DFT results

Ti3S4 in C2/m
functional: r²SCAN
average volume per atom: 17.2 Å^3/atom